1. gas-phase dissociative ionization e⁻ + Mo(MeCp)(CO)2 → Mo(CO)2⁺ + MeCp + 2 e⁻: r2SCAN-D4//ωB97X-D3(BJ) (remark: not checked against measurements) reaction threshold energy from thermochemistry at 0 K 11.48 eV
2. methylated amorphous SiO2 as a model for SiOCH, with 2.8 Si–CH3 nm⁻² and 1.4 OH nm⁻², reaction C3H9Si* + H2 → C3H10Si + H* at a full inhibitor layer of (diethylamino)trimethylsilane (bound by SiMe3(NEt2) + H* → SiC3H9* + C4H11N; 0.7 per nm²), 1.45 nm² periodic slab model: r2SCAN+rVV10 (remark: this method missed its lab check on layers' densities and losses; one patch of a glass that a learned potential made; the slab may have a lower form) ETS − EIS, with the adsorbed state as initial state (IS) 2.62 eV, transition-state level, with the zero of energy at the separated reactants 2.55 eV, reaction energy with the products still adsorbed, referenced to the separated reactants 0.91 eV, reaction energy from the separated reactants to the separated products 1.37 eV, product desorption energy 0.45 eV
3. Ge–O bond breaking by HF(aq) in the oxide of SiGe modeled as a GeF3-OSiH3 cluster, 3 additional explicit water molecules, 1 M etchant, associative mechanism: ωB97M-V/SMD//B3LYP-D4 (remark: this method missed its lab check; no saddle was found, so a constrained structure stands in for it) electronic energy of the first transition state (Ge-O bond formation) relative to the separated reactants -19.9 kJ/mol
4. amorphous HfSiO4, one He atom: PBE0-D3(BJ) on r2SCAN+rVV10 geometries (remark: not checked against measurements; a learned potential made the glass) solution energy at the most stable site (relative to the free gas, negative if bound, median of 5 cells) -0.06 eV
5. intermediate in the aqueous cleavage of the Ga-Sb bond of GaCl2(H2O)-SbH2 (a cluster model of GaSb) by acid hydrolysis with H3O⁺, 3 further explicit waters, etchant at 1 mol/L, hydrolysis; at this point: with the bond whole and no new group other than water on the metal: B3LYP-D4/C-PCM Ga–Sb distance to the leaving group 2.646 Å
6. gas-phase dissociative ionization e⁻ + SnH3(iPr) → SnH3⁺ + iPr + 2 e⁻: r2SCAN-D4//ωB97X-D3(BJ) (remark: not checked against measurements) reaction threshold energy from thermochemistry at 0 K 10.01 eV
7. Nd-doped anatase TiO2 with 2 Nd substituting for Ti and 1 oxygen vacancy per 12 formula units, most stable configuration found, fully relaxed cell, P1 symmetry, ideal anatase axes with a ≤ b: PBEsol on r2SCAN+rVV10 geometries (remark: not checked against measurements; the anatase cell is partly reconstructed) mean Born effective charge Z*aa of O -2.70 e, mean oxygen dynamical effective charge along the b axis -2.79 e, mean Born effective charge Z*cc of O -2.54 e
8. aqueous reaction of water with the SiGe model cluster GeH(GeH3)(SiH3)-SiH3 that breaks the Ge–Si bond, 3 additional explicit water molecules, pure water, direct pathway without an adduct: ωB97M-V/C-PCM//B3LYP-D4 (remark: this method missed its lab check; ωB97M-V's barriers for Ge and SiGe are far above those from measured etch rates) ΔG‡(25 °C, largest rise from reactants or any earlier minimum) 210.1 kJ/mol, log10 of the pseudo-first-order Eyring rate constant per bond in s⁻¹ at 25 °C in pure water -24.0
9. free-standing Hf0.5Zr0.5O2 slab (parent phase: monoclinic P21/c, orientation: (101), cation layers: 5), Hf and Zr alternating from plane to plane, clean and uncapped: r2SCAN+rVV10 (remark: not checked against measurements) magnitude of the in-plane cation–anion polar displacement at the film center 0.032 Å, magnitude of the out-of-plane cation–anion polar displacement at the film center 0.007 Å
10. the gas-phase reaction TiCl3(NEtMe) → TiHCl3 + MeN=CHMe: transition-state theory on r2SCAN-D4//PBE0-D3(BJ) (remark: not checked against measurements; the saddle lies below the separated products) log10(k∞/s⁻¹) at 200 °C -9.9, log10(k∞/s⁻¹) at 300 °C -5.9, log10(k∞/s⁻¹) at 400 °C -3.0
11. intermediate of the gas-phase reaction Hf(N(CH3)2)4 + cyclo[NHSiH2NHSiH2] → Hf(NHSiH2NHSiH2N(CH3)2)(N(CH3)2)3, singlet, with both the old and the new bonds; second reactant: a molecular model of a silazane ring of two Si; surface modeled: silicon nitride: r2SCAN-D4//ωB97X-D3(BJ) (remark: not checked against measurements; a structure keeps a stray imaginary mode) ΔH(298 K) relative to separated reactants -72.4 kJ/mol
12. monoclinic (P21/c) Hf0.5Zr0.5O2 with La on 12.5% of the cation sites and W on 6.25% of the cation sites, stress-free, one quasi-random Hf13Zr13La4W2O64 cell: r2SCAN+rVV10 (remark: not checked against measurements; the monoclinic phase is strongly distorted) average ion-clamped dielectric constant ε∞ 4.77
13. rutile (100) TiO2/ZrO2 SL, space group P2, 5 then 1 cation planes repeated, stress-free, crystal axes of the rutile prototype: DFT-LDA (remark: the same calculation in r2SCAN+rVV10 missed its lab check; the rutile cell can't hold a distortion that may lower it; functionals disagree on how polar it is; the cell is polar, so this may be a frozen ferroelectric's response; its symmetry isn't settled; undoped rutile TiO2 comes out much too soft) soft-mode frequency along the a axis 128 cm⁻¹, ω_soft (E ∥ b) 128 cm⁻¹, soft-mode frequency along the c axis 18 cm⁻¹, ratio of the soft-mode dielectric strength to the ionic permittivity along a 0.22, relative weight of the soft mode in the phonon part of the permittivity (E ∥ b) 0.54, soft-mode fraction of the ionic dielectric constant along c 0.99
14. NbSi2 in #180, Al incorporated on the Nb sublattice (AlNb): PBEsol + defect scattering theory (remark: not checked against measurements) direction-averaged residual resistivity per atomic percent in the dilute limit 60.4 μΩ cm per at.%
15. Ta(NH)Cl(ads) → TaNCl(ads) + H(ads) on ε-TaN(10-11) (N termination): harmonic transition-state theory on rev-vdW-DF2 (remark: this method missed its lab check on barriers) 200 °C forward rate constant, log10(k/s⁻¹) 6.2, 300 °C forward rate constant, log10(k/s⁻¹) 7.4, 400 °C forward rate constant, log10(k/s⁻¹) 8.2, common logarithm of the rate constant of the back reaction in s⁻¹ per site, at 300 °C and unit coverages 0.6
16. gas-phase ligand exchange Al(CH3CH(CH3)O)(CH3)2 + AlCl3 → Al(CH3)2Cl + Al(CH3CH(CH3)O)Cl2: r2SCAN-D4//ωB97X-D3(BJ) (remark: not checked against measurements) reaction enthalpy ΔHr (298 K) -15.3 kJ/mol